Simulation summary

Crystal, Symmetry, System, Method, Remark, Maximum local spin moment [μ_B]
CaV2O6, C2/m, "Ge_O (site 3 of 3), substituted fraction x = 1/18", r²SCANh, "doubtful: differences from other cells or methods may come from unequal k-meshes, smearings or other settings", 1.033